{"formula": "MgGa₂GeN₄", "sg": "I4̄2m", "xc": "G₀W₀@HSE06", "G0W0 offset of the lowest direct gap above the band gap (HSE06 starting point) [eV]": 0.00}